Pb2La4I3 (P-3m1, No. 164) was studied in anisotropic Eliashberg theory in PBEsol, where its Tc (aniso. Eliashberg) equals 0.0 K.

Within anisotropic Eliashberg theory in PBEsol, Zr4TaC4 (I4/m, No. 87) is found to have a Tc (aniso. Eliashberg) of 3.9 K.